First-principles data

With r2SCAN+rVV10, we obtain for SrCdSCl2 (P2/m) a conduction-band effective mass of 0.28 m0.
With r2SCAN, we obtain for Mo15Sn2Se19 (R-3c) (-3% (0001) biaxial strain, out-of-plane dimension fixed) an elastic strain energy of 14.07 meV per atom and a mean in-plane stress (negative in compression) of -3.691 GPa.
With GW (G₀W₀@r2SCAN), we obtain for CdPb4S4Se (R3m) (uniaxially strained by +1.5% along [11-20]) a theoretical bandgap energy of 0.93 eV.
Calculations on In2SnGeSe4 (P2/m) with HSE06 yield a theoretical bandgap energy of 0.00 eV.
Calculations on MoIrCo6 (P4/mmm) with PBEsol yield a net magnetic moment μ of 0.57 Bohr magnetons per atom.
With BLYP, we obtain for Sr2HgPAs (Cmc21) a volume of 29.9 A^3/atom.
Calculations on W4S2Se5Te (P3m1) with GFN1-xTB (tight binding) (remark: without LO-TO splitting) yield a highest phonon wavenumber at q = 0 (without LO–TO splitting) of 439 cm⁻¹.
With r2SCAN, we obtain for NaInHfF6 (P312) ((10-10) in-plane biaxial strain of +2%) a conduction-band effective mass of 0.74 m0.
With LDA, we obtain for Pb2CdZnO2S2 (P3m1) a formation energy from the elements of -1.03 eV/atom.
With LDA, we obtain for molybdenum trichloride (Pm-3m) (at 1.5 GPa) an electronic density of states near the Fermi level (within about 0.2 eV) of 1.053 states/eV per atom and a Fermi velocity averaged over the Fermi surface of 4.308 10⁵ m/s.
Calculations on CuAuSn (I4/mmm) ((001) in-plane biaxial strain of +3%) with LDA yield a theoretical bandgap energy of 0.00 eV.
With GW (G₀W₀@PBE), we obtain for BaSnHf2O6 (Pmm2) a theoretical bandgap energy of 4.66 eV.
Calculations on K2NbVS4 (P-6m2) with TM yield a volume of 19.1 A^3/atom.
Calculations on Mo3Fe (Pm-3n) with HSE06 yield a net magnetic moment μ of 0.73 Bohr magnetons per atom.
Calculations on Al5N3P2 (I4/mmm) with r2SCAN yield a volume of 11.8 A^3/atom.
Calculations on Pd7Ge (Fm-3m) ((001) in-plane biaxial strain of +1.2%) with PET-OMat-S (machine-learned potential) yield an elastic strain energy of 0.982 meV per atom and a mean in-plane stress (negative in compression) of 0.839 GPa.
Calculations on NaHg2AlS4 (I-42m) with r2SCAN yield a conduction-band effective mass of 0.18 m0.
Calculations on Mn3Pt5 (P2/m) ((001) in-plane biaxial strain of +0.5%) with HISS yield a net magnetic moment μ of 0.00 Bohr magnetons per atom.
Calculations on NaReF6 (Fm-3m) with r2SCAN (remark: doubtful: the average over energy may be far from the value at the Fermi level itself, and can even change the other way) yield an electronic density of states near the Fermi level (within about 0.2 eV) of 0.954 states/eV per atom.
With PBEsol, we obtain for Au6InSb (Pmm2) a volume of 18.4 A^3/atom.
With PBEsol+DMFT, we obtain for K2Ag2CuPdS4 (Cm) a largest screened d-shell local moment in the paramagnetic phase of 0.060 Bohr magnetons, a maximum short-time (τ = 0) d-shell moment of 0.805 Bohr magnetons and a quasiparticle mass renormalization of 1.029.
With r2SCAN, we obtain for InScBi (P4/nmm) a formation energy from the elements of -0.40 eV/atom.
With r2SCAN+rVV10, we obtain for WNb3S7Te (Pm) (-1.2% biaxial strain in the (001) plane) a first-shell W bond distance (max.) of 2.416 Å and an ε_⊥ (normal to the (001) plane) of 0.335 %.
Calculations on cubic tungsten trioxide (at 10 GPa) with GLLB-SC (remark: doubtful) yield a hole effective mass (harmonic mean over directions) of 1.810 m0.